Computed values

[DFT-LDA] Ge2InSbTe5 (P3m1, No. 156), Al on the Ge site (site 1 of 2), sublattice concentration 1/8: density of states within about 0.4 eV of the Fermi energy = 0.311 states/eV per atom
[GGA-PBE] IrPt2Ni5Si4 (P3m1, No. 156): a-axis length = 3.918 Å, c-axis length = 11.48 Å
[GGA-PBEsol] CdSnPAs (R3m, No. 160), neutral vacancy on the P sublattice, 28-site supercell: mean radial shift ⟨Δr⟩ of the defect's first neighbours (negative if inward) = -0.199 Å, maximum change in position of a host atom = 0.360 Å
[GGA-PBEsol] rock-salt ScBi (Fm-3m), (001) surface, 9.0 Å film: electron work function = 4.1 eV
[DFT-LDA] Sr2ZrRuO6 (I4/m), F substituting for O (4-fold site), 8.33% F: density of states within about 0.4 eV of the Fermi energy = 0.361 states/eV per atom, near-EF spin polarization = -49.94 %, total spin moment ms of the cell = 2.964 Bohr magnetons, maximum atom-resolved spin moment = 1.091 Bohr magnetons
[r²SCAN] SrSi2 (P4332), (001) surface, 4.9 Å film: E_surf = 0.9 J m-2
[SCAN] ZrSnSi2SO7 (Cm, No. 8) (remark: doubtful: it includes the strain energy of another functional's geometry): mixing enthalpy with respect to Cm Zr2Si2SO7 and Cm Sn2Si2SO7 = -24.71 meV/atom
[r²SCAN] Ge, (111) surface plane, H-terminated 16.4 Å slab: ionization potential = 4.5 eV